Computed values

Calculations on 1T-TiTe2 (P-3m1) (+1% biaxial strain in the (0001) plane) with DFT-LDA (remark: without LO-TO splitting) yield an ω_max(Γ) of 276 cm-1.